With hybrid DFT (HSE06), we obtain for the Be-Y pair (Be_Al–Y_Al) in aluminum nitride (AlN) (charge 0, spin 1/2, about C1 symmetry, nucleus: Al with 4 N at 1.84 to 1.94 Å, 1.94 Å from the atom with the most spin) a quadrupole coupling eQVzz/h of ²⁷Al of 7.95 MHz, a field-gradient asymmetry η of 0.89, a net spin on the atom (in its Voronoi cell) of 0.000 electrons, a net s spin on the atom (in its PAW sphere) of -0.002 electrons, a net p spin on the atom (in its PAW sphere) of -0.005 electrons and a net d spin on the atom (in its PAW sphere) of 0.003 electrons.
With hybrid DFT (HSE06), we obtain for Ge on Al's site next to La on Al's site in α-Al2O3 (R-3c) (charge +2, spin 1/2, about C1 symmetry, nucleus: Al with 6 O at 1.78 to 2.24 Å, 2.24 Å from the atom with the most spin) a quadrupole coupling eQVzz/h of ²⁷Al of -8.29 MHz, a field-gradient asymmetry η of 0.78, a net spin on the atom (in its Voronoi cell) of -0.006 electrons, a net s spin on the atom (in its PAW sphere) of -0.002 electrons, a net p spin on the atom (in its PAW sphere) of -0.004 electrons and a net d spin on the atom (in its PAW sphere) of -0.001 electrons.